crystal; space group; system; theory; remark; result
TaC; Fm-3m; Ir on C's site; optB86b-vdW on r²SCAN geometries; not checked against measurements; defect formation energy of dissolved Ir, carbon chemical potential from diamond, Ir from its bulk 4.90 eV
V_O near the orthorhombic HfO2(100)/amorphous SiO2 interface; -; 3.0 Å deep on the o-HfO2 side of interface 1, site bound to 4 Hf; HSE06 hybrid DFT; "one site in one model; a metastable level; this method missed its lab check"; "thermodynamic charge-state transition energy (-1/-2) measured from the valence band top of amorphous SiO2 5.86 eV; CTL (-1/-2) depth below the a-SiO2 CBM 1.61 eV"
In2O3 in non-crystalline form; -; one H2 molecule, static, min.-energy site, 1 cell, d(center–nearest atom) = 2.14 Å in pristine glass, min. contact d(H···O) = 1.98 Å; r²SCAN+rVV10; "a learned potential made the glass; for the intact gas, which may also react with the glass"; "highest harmonic frequency from the guest-only partial Hessian 4170 cm-1; 2nd highest harmonic frequency from the guest-only partial Hessian 730 cm-1; ω_harm of the guest (3rd highest mode, fixed host) 710 cm-1; 4th highest harmonic frequency from the guest-only partial Hessian 630 cm-1; 5th highest harmonic frequency from the guest-only partial Hessian 470 cm-1; 6th highest harmonic frequency from the guest-only partial Hessian 330 cm-1"
reaction Si2H6* → 2 SiH3* on Si-terminated tetragonal MoSi2(112) precovered with 3.6 (Cp) per nm²; -; lateral cell area: 1.65 nm²; harmonic transition-state theory on r²SCAN+rVV10//rev-vdW-DF2; "the same calculation in rev-vdW-DF2 missed its lab check on clean surfaces' barriers; the barrier may be too high, as the path starts above the reactants' lowest state; the layer rearranges into a higher form than its reference, and a lower one may exist; the search may have missed a lower arrangement of the layer"; "log10 of the forward rate constant in s⁻¹ at 200 °C -5.3; log10 of the forward rate constant in s⁻¹ at 300 °C -2.4; log10 of the forward rate constant in s⁻¹ at 400 °C -0.4; common logarithm of the reaction probability per surface collision from the gas phase at 300 °C, layer blocking not included -15.1"
OH-terminated α-cristobalite SiO2(101) with 4.9 OH nm⁻² as single silanols; -; "reaction O-P(NMe2)2* + H2O → O-P(NMe2)(OH)* + HNMe2 (co-reactant's ligand exchange; following O-H* + P(NMe2)3 → O-P(NMe2)2* + HNMe2; the grafted P is bonded to one O of the surface), lateral cell size 1.63 nm²"; r²SCAN+rVV10; -; "vacuum-aligned highest occupied eigenvalue of the initial slab -5.69 eV; position of the initial slab's lowest empty electronic state relative to E_vac -1.00 eV; μz(TS) − μz(initial surface) per cell with z pointing out of the surface 0.12 e Å"
SiH(NMe2)3 adsorbed on fluorinated β-Ga2O3(010), with 2.9 terminal F and 8.7 bridging F per nm²; -; coverage 0.73 per nm², intact; ωB97M-V//r²SCAN+rVV10; "not checked against measurements; the surface is metastable, as it has a lower form"; adsorption energy E_ads (negative = exothermic) -2.98 eV
gas-phase silylation Ir(Me-amd)(CO)2 + Si2H6 → Ir(SiH3)(CO)2 + SiH3N(C(CH3)(NCH3))(CH3); -; Me-amd: N,N'-dimethylacetamidinate; ωB97X-D3(BJ); -; "ΔS of reaction at 1 bar and 298 K 20.8 J/(mol K); ZPE correction to ΔH_rxn 3.9 kJ/mol"
stibnite Sb2S3; Pnma; interstitial N; HSE06 hybrid DFT; -; "N–S nearest-neighbour bond length for charge +5 1.61 angstrom; N–S nearest-neighbour bond length for charge +4 1.64 angstrom; N–S nearest-neighbour bond length for charge +3 1.69 angstrom; N–S nearest-neighbour bond length for charge -1 1.68 angstrom; N–Sb nearest-neighbour bond length for charge -3 2.02 angstrom"
gaseous SiI(NMe2); -; name: (dimethylamido)iodosilicon; binary-encounter-Bethe (BEB) theory on G0W0 levels//ωB97X-D3(BJ); not checked against measurements; "electron-impact total ionization cross section (TICS) at 70 eV 17.5 Å²; electron-impact total ionization cross section (TICS) at 100 eV 16.4 Å²; electron-impact total ionization cross section (TICS) at 200 eV 12.4 Å²; electron-impact total ionization cross section (TICS) at 500 eV 6.97 Å²; electron-impact total ionization cross section (TICS) at 1000 eV 4.15 Å²"
gas-phase dissociation MgCp2(OH2) → MgCp2 + H2O; -; -; B2GP-PLYP-D3(BJ)//ωB97X-D3(BJ); not checked against measurements; energy required to break the bond at T = 0 K 0.23 eV
Mn in place of Ti paired with a vacancy of O at the 180° domain wall on (100) in tetragonal BaTiO3; -; with a and b clamped to SrTiO3, charge 0, defect at (0.5, 0.5, 0.5) and (0.5, 0.5, 0) of the non-polar parent's cell, one defect per 65 Å² of wall, wall moving held flat; HSE06 on r²SCAN+rVV10 geometries; "not checked against measurements; may not be converged with the cell's length"; activation energy for motion of an equal area of pristine domain wall 0.435 eV
AlP (F-43m) with S on 1.56% of the P sites (3.8×10²⁰ cm⁻³); -; periodic array of neutral dopants, at the undoped r2SCAN lattice, no spin-orbit coupling; TASK on r²SCAN geometries; the same calculation in HSE06 missed its lab check; "EF − E_VBM 2.706 eV; electron optical mass 0.371 m_e; plasma energy Ep without background dielectric screening 1.19 eV"
amorphous 3:1:1 indium-gallium-zinc oxide; -; "O atom (bonded to 1 In and 2 Ga; to 2 In and 2 Ga without the defect; 3.22 Å from the defect) at an O vacancy with one H 2.7 Å away (charge -1; as H on metal; the missing O was bonded to 2 In and 1 Ga; the metals nearest to the vacant site are In at 1.5 Å, Ga at 1.7 Å, In at 2.9 Å, Zn at 3.2 Å and In at 3.3 Å)"; LAK on r²SCAN geometries; "such values missed their lab check; a learned potential made the glass; metals trap two of the electrons, and in HSE06 such forms are almost never as stable as charge +1; includes a lasting rearrangement of the glass"; ¹⁷O NMR quadrupolar coupling parameter C_Q 4.61 MHz
hexagonal BN; -; nitrogen-aluminum pair (N_B–Al_B), at the measured lattice, charge +1, spin 1/2, about C1 symmetry, nucleus: N with 3 B at 1.42 to 1.45 Å, 2.89 Å from the atom with the most spin; HSE06 hybrid DFT; -; "¹⁴N principal hyperfine coupling constant (smallest in magnitude) -0.23 MHz; intermediate-magnitude principal value of the ¹⁴N hyperfine tensor -0.61 MHz; ¹⁴N hyperfine A-tensor eigenvalue with the largest absolute value 4.43 MHz; core-polarization correction to the ¹⁴N Fermi-contact hyperfine coupling -1.71 MHz"
wurtzite AlN with Hf on 6.25% of the cation sites and compensating vacancies on 2.08% of the cation sites; -; (0001) film at -3% biaxial strain, one quasi-random Al44Hf3N48 cell, uniform polarization reversal through the layered hexagonal structure; DFT (PBEsol); not checked against measurements; "polarization reversal barrier 541.6 meV per formula unit; E_reversed − E_initial (dopants fixed in place) 3.4 meV per formula unit; c-axis spontaneous polarization, half the polarization change on switching 142.3 μC/cm²"
reaction Ti(CH3)2Cp2* → Ti(CH2)(CH3)Cp2* + H* on Si-terminated C54-TiSi2(111) precovered with 5.5 I per nm²; -; lateral cell area: 1.82 nm²; optB88-vdW//rev-vdW-DF2; "the same calculation in rev-vdW-DF2 missed its lab check on clean surfaces' barriers; the layer rearranges into a higher form than its reference, and a lower one may exist"; "transition-state energy relative to the gas-phase reactant 0.72 eV; transition-state energy relative to that on the clean surface, both referenced to the gas phase 0.90 eV"
cubic C1 Nb1; Fm-3m, No. 225; indium interstitial defect; r2SCAN meta-GGA; "not checked against measurements; it pushes an atom of C off its site"; solution energy of In relative to bulk In 11.07 eV
Al1 N1; -; vacancy-gallium pair (Vac_N–Ga_Al), charge +2, spin 1/2, about Cs symmetry, nucleus: Al with 3 N at 1.83 to 1.84 Å, 3.39 Å from the atom with the most spin, mean of 2 alike; r²SCAN on HSE06 geometries; the isotropic part lacks core polarization; "isotropic ²⁷Al HFCC 50.8 MHz; b(²⁷Al) = (A∥ − A_iso)/2 10.7 MHz"
the gas-phase ion-pair formation e⁻ + NiMe2(cod) → NiMe2⁻ + cod⁺ + e⁻; -; cod: 1,5-cyclooctadiene; PBE0-D3(BJ)//ωB97X-D3(BJ); not checked against measurements; thermochemical onset at 0 K 8.30 eV
Ga1 N1; -; vacancy-scandium pair (Vac_Ga–Sc_Ga), charge -2, spin 1/2, about C1 symmetry, nucleus: Ga with 4 N at 1.92 to 1.95 Å, 1.93 Å from the atom with the most spin; DD-PBE0 on HSE06 geometries; the isotropic part lacks core polarization; "Fermi contact term for ⁶⁹Ga -92.4 MHz; b(⁶⁹Ga) (axial hf term, A∥ = a + 2b) 3.16 MHz"
Cu monomer on Al(111) with a quarter of the first-layer atoms replaced by Zr; -; -; RPBE; "not checked against measurements; the adatom is metastable, as it's lower once it enters or rearranges the surface; the added element's arrangement is assumed"; surface migration energy by the hopping mechanism, easiest direction 0.090 eV
thermal ALD of Cu on Cu(111) from Cu(hfac)2, then AlH3(N(CH3)3); -; doses: 10 Pa for 2 s then 100 Pa for 10 s, with 5 s purges, hfac: hexafluoroacetylacetonate; a mean-field microkinetic model on RPBE//rev-vdW-DF2 (worse than guessing on published processes); "this model missed its lab check; the precursor already loosens a ligand as it lands; the model has no sink for the precursor's carbon, so any that stays limits growth; the cycles deposit an excess of the co-reactant's metal, with solid Cu9Al4 favoured; the co-reactant alone keeps depositing its own metal"; "net Cu loading per cycle at T = 100 °C 0.00 atoms/nm²; net Cu loading per cycle at T = 200 °C 0.00 atoms/nm²; net Cu loading per cycle at T = 300 °C 0.00 atoms/nm²; net Cu loading per cycle at T = 400 °C 0.00 atoms/nm²"
β-Si3N4(0001) with 6.0 NH2 and 6.0 NH per nm²; -; band of the antisymmetric N-H stretch of weakly hydrogen-bonded NH2 bonded to Si (one mode per cell) at the reacting site after the step Ru(chd)(CO)3 → Ru(chd)(CO)2* + CO (chd = 1,3-cyclohexadiene), 1.5 nm² cell; DFT (PBEsol); the product may have lower forms; avg. bond length (stretching bonds) 1.021 angstrom
a-Ga-Zn-O (cation ratio Ga:Zn = 1:2); -; "O atom (bonded to 4 Zn; 3.68 Å from the defect) at an O vacancy holding one H (charge -1; as H on metal; the missing O was bonded to 1 Ga and 3 Zn; nearest metals Zn at 1.8 Å, Zn at 1.9 Å, Ga at 2.3 Å, Zn at 2.4 Å and Zn at 3.3 Å)"; LAK on r²SCAN geometries; "such values missed their lab check; a learned potential made the glass; metals trap two of the electrons, and in HSE06 such forms are almost never as stable as charge +1; includes a lasting rearrangement of the glass"; ¹⁷O NMR quadrupolar coupling parameter C_Q 2.60 MHz
second transition state in the aqueous cleavage of the Ge-Ge bond of GeH3-GeH3 (a cluster model of germanium) by water (helped by H3PO4); -; "3 further explicit waters, etchant at 1 mol/L, direct path with no adduct; at this point: 2 H transfers"; ωB97M-V/SMD//B3LYP-D4; -; "net atomic charge of the germanium centre from intrinsic atomic orbitals 0.84 e; partial charge on the leaving germanium from intrinsic atomic orbital analysis -0.18 e"
reaction [Cd(C5H7O2)(H2O)4]⁺(aq) ⇌ [Cd(C5H7O2)(OH)(H2O)3](aq) + H⁺(aq); -; ligand, in any protonation state: acetylacetonate; PBE0-D3(BJ)/SMD//B3LYP-D4 with 12 explicit outer waters; "the same calculation in ωB97M-V/SMD missed its lab check; the method's mean absolute error on like measurements is 2.2 log units"; −log₁₀ Ka (T = 25 °C) 8.2
ZnTe; F-43m; Pd on Zn's site; r²SCAN+rVV10; this charge state isn't settled; "Q_Bader(Pd), q = +1 -0.01 e; Q_Bader(Pd), q = 0 -0.06 e"
diffusion of the pair of substitutional Fe and a vacancy on Ti sites along the Σ3 (112)[1-10] symmetric tilt grain boundary in rock-salt TiN; -; -; DFT (PBEsol); not checked against measurements; "migration barrier Em, [1-10] direction 2.75 eV; migration barrier Em, [11-1] direction 4.38 eV; lowest-direction migration energy relative to bulk -0.41 eV; migration barrier in the easiest direction minus the bulk's, plus the segregation energy -2.30 eV"
SiH3SiHSiH3 on NbSi2(10-12) with Si termination and an F precoverage of 16.3 per nm²; -; lateral cell area: 1.53 nm²; RPBE//rev-vdW-DF2; "the same calculation in rev-vdW-DF2 missed its lab check on clean surfaces; the surface itself rearranges; the layer rearranges into a lower form than its reference; the layer has a lower arrangement that the search missed; may include a further rebuilding of the surface"; energy of formation from SiH4(g) and H2(g) 0.75 eV
tetragonal BaTiO3; -; strontium at the titanium position, best-case growth conditions for incorporation, μ_Sr = -5.08 eV and μ_Ti = -8.88 eV with the elemental standard states as zero; r²SCAN with HSE06 band edges; "the perfect host is probably unstable at 0 K; not checked against measurements"; "formation energy (charge 0, Fermi level at VBM) 3.43 eV; formation energy (charge -2, Fermi level at VBM) 4.73 eV; defect formation energy at mid-gap 1.42 eV"
isolated Ru_ad on Pt(111) with a 1/4 ML S adlayer; -; -; DFT (PBEsol); "not checked against measurements; the added element's arrangement is assumed"; surface migration energy by the hopping mechanism, easiest direction 0.739 eV
Si–Ge bond cleavage in SiH2(GeH3)-GeH3 (a cluster model of SiGe) by HF2⁻ in aqueous solution; -; no additional explicit waters, 1 M etchant, associative pathway; PBE0-D3(BJ)/SMD//B3LYP-D4; "this method missed its lab check; the change with temperature is unreliable; with so few waters the barrier may be far off; ωB97M-V's barriers for Ge and SiGe are far above those from measured etch rates"; common logarithm of the transition-state theory (TST) rate per bond per second in 1 molar etchant at 80 °C 1.4